1. Y2PtIn, (110) film, ~10 Å thick, indexed on the ordered crystal's axes, outermost In replaced by Al: PBEsol theoretical band gap 0.00 eV
2. 1T-silicon ditelluride, Ag replacing Si (Ag_Si), 1 out of 9: rev-vdW-DF2 substitution energy E_sub 0.15 eV
3. tetragonal Rh4Cu (space group I4/m): PBEsol (remark: without LO-TO splitting) highest phonon wavenumber at q = 0 (without LO–TO splitting) 232 cm^-1
4. monoclinic Co2Pt (100) (space group C2/m), film thickness 15.4 Å: PET-OMat-S (machine-learned potential) E_surf 2.18 J/m^2